Simulation summary

compound  symmetry  case  functional  defect formation enthalpy ΔH_f [eV]
Ta2VC3  P-3m1  neutral Ta vacancy, 24-atom cell, from the pure elements  PET-MAD-S 1.6 (machine-learned potential)  4.37